DFT results

- monoclinic ordered Hf$_{0.5}$Ti$_{0.5}$O$_2$ (Pc, #7), uniaxial strain ε = -1.5% along [001]: PBEsol (remark: doubtful) harmonic average of the effective mass of holes over crystal directions 1.947 m_0
- InGa2P3 (P3m1), at 8 GPa: PBEsol harmonic average of the effective mass of holes over crystal directions 0.231 m_0
- Ag2CO3 (C2/c): r2SCAN+D3(BJ) (remark: doubtful) harmonic average of the effective mass of holes over crystal directions 2.619 m_0
- Ca2H3PO6 (P-62m): r²SCAN (remark: doubtful) harmonic average of the effective mass of holes over crystal directions 1.736 m_0
- orthorhombic BST50 (Amm2, #38), lattice fixed to that of BaSrZr$_2$O$_6$: PBEsol harmonic average of the effective mass of holes over crystal directions 1.406 m_0
- monoclinic hafnium silicate (C2, #5): PBEsol harmonic average of the effective mass of holes over crystal directions 1.496 m_0
- cubic rubidium chloride (Fm$\bar{3}$m, #225), lattice fixed to that of KCl: r²SCAN (remark: doubtful) harmonic average of the effective mass of holes over crystal directions 1.408 m_0
- tetragonal AlBN$_2$ (P$\bar{4}$m2, #115), +2% isotropic strain within the (100) plane: PBEsol+D3 (remark: doubtful) harmonic average of the effective mass of holes over crystal directions 0.729 m_0
- monoclinic SnGeSSe (Pm, #6), biaxially strained by +2% in the (001) plane, cell otherwise fixed: rev-vdW-DF2 harmonic average of the effective mass of holes over crystal directions 0.502 m_0, E$_{strained}$ − E$_{unstrained}$ 4.833 meV per atom, avg. in-plane stress (+ = tension) 1.619 GPa
- monoclinic lanthanum tantalate (P2/c, #13), uniaxial strain ε = +1% along [001]: PBEsol harmonic average of the effective mass of holes over crystal directions 1.851 m_0, E$_{strained}$ − E$_{unstrained}$ 0.784 meV per atom, uniaxial stress (+ tensile, − compressive) 1.837 GPa
- monoclinic ordered MoSe$_{0.75}$Te$_{1.25}$ (Pm, #6), -3% isotropic strain within the (001) plane: LDA (remark: doubtful) harmonic average of the effective mass of holes over crystal directions 0.773 m_0
- monoclinic ordered Si$_{0.75}$Ge$_{0.25}$O$_2$ (C2, #5): optB88-vdW harmonic average of the effective mass of holes over crystal directions 2.268 m_0
- Cs2Sn2Cl3Br3 (Pmm2), -2.4% biaxial strain in the (001) plane: MS2 harmonic average of the effective mass of holes over crystal directions 0.086 m_0
- monoclinic NbVO$_5$ (Cm, #8), -1.6% isotropic strain within the (001) plane: rSCAN (remark: doubtful) harmonic average of the effective mass of holes over crystal directions 2.100 m_0
- Li6NBr3 (I4/m), -1.5% uniaxial strain along [100]: PBE (remark: doubtful) harmonic average of the effective mass of holes over crystal directions 2.356 m_0
- YSc2Ga2N5 (Imm2), +0.8% uniaxial strain along [001]: LDA harmonic average of the effective mass of holes over crystal directions 0.443 m_0, E$_{strained}$ − E$_{unstrained}$ 0.660 meV per atom, uniaxial stress (+ tensile, − compressive) 2.386 GPa
- orthorhombic Ba$_2$TiSnO$_6$ (Amm2, #38), uniaxial strain ε = -2% along [001]: r²SCAN harmonic average of the effective mass of holes over crystal directions 1.205 m_0, E$_{strained}$ − E$_{unstrained}$ 4.029 meV per atom, uniaxial stress (+ tensile, − compressive) -4.516 GPa
- yttrium zirconate pyrochlore, -0.8% isotropic strain within the (001) plane: r²SCAN (remark: doubtful) harmonic average of the effective mass of holes over crystal directions 1.269 m_0
- Pb3CdS4 (R-3m): PBE harmonic average of the effective mass of holes over crystal directions 0.327 m_0
- trigonal ordered Sc$_{0.25}$Al$_{0.75}$N (P3m1, #156): PBEsol harmonic average of the effective mass of holes over crystal directions 1.333 m_0
- PbCdSe2 (P3m1): LDA (remark: doubtful) harmonic average of the effective mass of holes over crystal directions 0.572 m_0
- Ga2Al4SbAs5 (P3m1): r²SCAN harmonic average of the effective mass of holes over crystal directions 0.274 m_0
- monoclinic ordered W$_{0.5}$Mo$_{0.5}$O$_3$ (P2$_1$/m, #11), +1.5% isotropic strain within the (001) plane: LDA harmonic average of the effective mass of holes over crystal directions 1.708 m_0
- wurtzite AlN (P63mc), +1.6% uniaxial strain along [0001]: revPBE harmonic average of the effective mass of holes over crystal directions 0.740 m_0
- monoclinic PbGe$_3$S$_4$ (Pm, #6), lattice fixed to that of PbGe$_3$Se$_4$: r2SCAN+rVV10 harmonic average of the effective mass of holes over crystal directions 1.615 m_0
- monoclinic Mg$_2$CdZnSe$_4$ (Pm, #6): LDA harmonic average of the effective mass of holes over crystal directions 0.276 m_0
- orthorhombic ordered MoSe$_{1.5}$Te$_{0.5}$ (Imm2, #44), biaxially strained by +3% in the (010) plane, cell otherwise fixed: rev-vdW-DF2 harmonic average of the effective mass of holes over crystal directions 0.976 m_0, E$_{strained}$ − E$_{unstrained}$ 22.10 meV per atom, avg. in-plane stress (+ = tension) 5.251 GPa
- ordered W$_{0.5}$Mo$_{0.5}$S$_2$, sheet, biaxial strain ε$_∥$ = +1.5%: PBE harmonic average of the effective mass of holes over crystal directions 1.791 m_0, E$_{strained}$ − E$_{unstrained}$ 6.837 meV per atom, mean normal membrane stress (tension positive) 2.394 N/m
- Ta2O5 (C2/m): PBE harmonic average of the effective mass of holes over crystal directions 1.302 m_0
- Ta3NbN4O4 (Cm): LDA (remark: doubtful) harmonic average of the effective mass of holes over crystal directions 1.175 m_0
- gamma-dicalcium silicate (Pnma, #62), +2% isotropic strain within the (100) plane: PBEsol (remark: doubtful) harmonic average of the effective mass of holes over crystal directions 3.810 m_0
- SrCaHfZrO6 (F-43m), at 6 GPa: PBEsol (remark: doubtful) harmonic average of the effective mass of holes over crystal directions 1.206 m_0